Computed values

PET-MAD-S 1.6+D3(BJ) (machine-learned potential) gives SnSSe [P-3m1, trigonal] (+1.5% (0001) biaxial strain) an E_strained − E_unstrained of 4.858 meV per atom and a direction-averaged in-plane stress σ_ip (positive for tension) of 2.065 GPa.

r²SCAN gives Pb₆Se₅Te [P-6m2, hexagonal] a conduction-band effective mass of 0.25 m_0.

PET-OMat-S (machine-learned potential) predicts that rock-salt LaSe [Fm-3m] (remark: without LO-TO splitting) has a top zone-centre optical mode of 175 cm⁻¹.

DFT-LDA gives B₆AlSb₇ [Cm, monoclinic] (-2.4% uniaxial strain parallel to [100]) a calculated E_g^dir of 0.229 eV.